Q: What does r²SCAN ΔSCF on r²SCAN+rVV10 geometries give for a surface As atom (bonded to 3 Ga, and to Mo of the adsorbate; 0.2 Å below the adsorbate-free surface's top heavy atom) beside intact adsorbed MoF6 on pristine GaAs(110) (surface concentration Γ = 0.74 nm⁻²) (remark: its lab check passed, but had no case like this)?
A: The core-level As 3d5/2 binding-energy shift (relative to the substrate's own line) is 0.23 eV, the initial-state part of the As 3d5/2 shift (relative to the substrate's own line) is 0.33 eV and the final-state (screening) part of the As 3d5/2 shift (relative to the substrate's own line) is -0.10 eV.

Q: What does HSE06 ΔSCF on r²SCAN+rVV10 geometries give for a surface As atom (bonded to H and 3 In; 0.4 Å below the adsorbate-free surface's top heavy atom) beside the adsorbed product of the step H2 → H* + H* (H2 dissociates at a bond to H) on bare InAs(110) (coverage 0.64 per nm²) (remark: its lab check passed, but had no case like this; the product may have lower forms)?
A: The core-level As 3d5/2 binding-energy shift (relative to the substrate's own line) is 0.65 eV.

Q: What does PBEsol ΔSCF on r²SCAN+rVV10 geometries give for a surface As atom (bonded to 2 Ga and In, and to C of the adsorbate; 0.4 Å below the adsorbate-free surface's top heavy atom) beside intact adsorbed hexafluoroacetylacetone (enol) on bare In0.5Ga0.5As(110) (coverage 0.69 per nm²) (remark: its lab check passed, but had no case like this; the alloy is an ordered stand-in)?
A: The core-level As 3d5/2 binding-energy shift (relative to the substrate's own line) is 0.63 eV.